DFT results

Within r2SCAN+rVV10, one H2O molecule in amorphous SiO2 (remark: this method missed its lab check on average over such films; a learned potential made the glass; in some cells what the saddle joins is unconfirmed, or the barrier is only a lower bound for its path, or the gas only turns or shifts at the saddle, or one of the path's saddles is unconfirmed, so the barrier may be too low, or the top is approximate, as no saddle converged, or a lower path may be missing) is found to have a gas permeation barrier, taken as the maximum insertion energy along the easiest path through the glass with respect to the free gas (median of 5 supercells) of 0.13 eV, a permeation barrier height ΔE‡ + ΔZPE (highest point of the easiest path through the glass minus the free gas, median of 5 cells) of 0.23 eV, an activation energy for diffusion, from the most stable site to the top of the easiest path through the glass (median of 5 cells) of 0.63 eV and a zero-point-corrected migration barrier (maximum along the most favorable pathway through the glass, referenced to the deepest site, median of 5 simulation cells) of 0.68 eV.